potassium metathiosilicate (C2/m, no. 12)
functional: DD-r2SCANH
lowest direct band-to-band transition energy minus band gap in DD-r2SCANH: 0.09 eV

Si<sub>2</sub>O<sub>3</sub>S (Ima2, no. 46)
functional: DD-r2SCANH
lowest direct band-to-band transition energy minus band gap in DD-r2SCANH: 0.02 eV

AlSr<sub>2</sub>SbO<sub>6</sub> (Fm-3m, no. 225)
functional: DD-r2SCANH with spin-orbit coupling
lowest direct band-to-band transition energy minus band gap in DD-r2SCANH: 0.00 eV

caesium hexafluoroplatinate(IV) (Fm-3m, no. 225)
functional: DD-r2SCANH with spin-orbit coupling
lowest direct band-to-band transition energy minus band gap in DD-r2SCANH: 0.03 eV

ScAlO3 (P63/mmc)
functional: DD-r2SCANH
lowest direct band-to-band transition energy minus band gap in DD-r2SCANH: 0.40 eV

cesium hexabromoselenate(IV) (Fm-3m, no. 225)
functional: DD-r2SCANH with spin-orbit coupling
lowest direct band-to-band transition energy minus band gap in DD-r2SCANH: 0.24 eV

BiCaO<sub>2</sub>I (Cmcm, no. 63)
functional: DD-r2SCANH with spin-orbit coupling
lowest direct band-to-band transition energy minus band gap in DD-r2SCANH: 0.16 eV

lanthanum sulfofluoride (P4/nmm, no. 129)
functional: DD-r2SCANH with spin-orbit coupling
lowest direct band-to-band transition energy minus band gap in DD-r2SCANH: 0.00 eV

actinium oxybromide (P4/nmm, no. 129)
functional: DD-r2SCANH with spin-orbit coupling
lowest direct band-to-band transition energy minus band gap in DD-r2SCANH: 0.00 eV

LiSiBO<sub>4</sub> (I-4, no. 82)
functional: DD-r2SCANH
lowest direct band-to-band transition energy minus band gap in DD-r2SCANH: 0.52 eV

H<sub>3</sub>OBr (R3m, no. 160)
functional: DD-r2SCANH with spin-orbit coupling
lowest direct band-to-band transition energy minus band gap in DD-r2SCANH: 0.00 eV

CaSbO2I (Cmcm)
functional: DD-r2SCANH with spin-orbit coupling
lowest direct band-to-band transition energy minus band gap in DD-r2SCANH: 0.50 eV